DFT results

GGA-PBEsol gives hcp Cd (pressure: 4 GPa) a lowest optical phonon at the zone centre (negative if imaginary) of 48.50 cm⁻¹. rigid-ion Morse (force field) predicts that Ti₂GeSiO₈ [No. 12] has a lowest optical phonon at the zone centre (negative if imaginary) of 167.1 cm⁻¹. SevenNet-l3i5+D3(BJ) (machine-learned potential) gives ferroelectric LiTaO3 [R3c] (+2.4% biaxial strain in the (0001) plane) a lowest optical phonon at the zone centre (negative if imaginary) of 125.3 cm⁻¹. PET-MAD-S 1.6 (machine-learned potential) gives beta-MoGe2 [I4/mmm] (-0.5% biaxial strain in the (001) plane) a lowest optical phonon at the zone centre (negative if imaginary) of 185.9 cm⁻¹. MACE-MPA-0+D3(BJ) (machine-learned potential) gives PbAl₂ZrO₆ [No. 123] a lowest optical phonon at the zone centre (negative if imaginary) of -223.4 cm⁻¹. MACE-MPA-0 (machine-learned potential) gives HfNb3O8 [Pmmm] a lowest optical phonon at the zone centre (negative if imaginary) of 33.68 cm⁻¹. GGA-PBE gives B2 NiAl [No. 221] (+2% uniaxial deformation along [111], cell otherwise fixed) a lowest optical phonon at the zone centre (negative if imaginary) of 261.4 cm⁻¹. GGA-PBEsol gives Al₂PAs [No. 160] a lowest optical phonon at the zone centre (negative if imaginary) of 85.32 cm⁻¹. GGA-PBE predicts that delta′-NbN [No. 194] (+0.8% isotropic strain within the (0001) plane) has a lowest optical phonon at the zone centre (negative if imaginary) of 161.4 cm⁻¹. MACE-MPA-0+D3(BJ) (machine-learned potential) gives YInN₂ [No. 141] a lowest optical phonon at the zone centre (negative if imaginary) of 113.1 cm⁻¹. MACE-MPA-0+D3(BJ) (machine-learned potential) gives Sn₂GeSiO₈ [No. 82] a lowest optical phonon at the zone centre (negative if imaginary) of 99.88 cm⁻¹. SevenNet-0+D3(BJ) (machine-learned potential) predicts that LiBiO3 [R-3] has a lowest optical phonon at the zone centre (negative if imaginary) of 86.73 cm⁻¹. GGA-PBEsol predicts that rock-salt ZnO [No. 225] (+1% isotropic strain within the (001) plane) has a lowest optical phonon at the zone centre (negative if imaginary) of 199.6 cm⁻¹. WC predicts that an ultrathin sheet of TaS₂ (+1.5% in-plane biaxial strain) has a lowest optical phonon at the zone centre (negative if imaginary) of 216.7 cm⁻¹. GGA-PBE gives HgBaBi [No. 187] a lowest optical phonon at the zone centre (negative if imaginary) of -37.98 cm⁻¹. PET-MAD-S 1.6 (machine-learned potential) gives cubic fluorite SnO₂ a lowest optical phonon at the zone centre (negative if imaginary) of 310.0 cm⁻¹.